First-principles data

Within HSE06-D3(BJ) on r2SCAN+rVV10 geometries, a bilayer of H-WSTe (S-W-Te from the bottom) in AbA AcA stacking (atomic planes listed from the bottom, A/B/C for anions and a/b/c for cations) (remark: not checked against measurements; sensitive to the layer spacing, which this method didn't relax) is found to have an E − E(AbA BaB) of 150.64 meV per unit cell.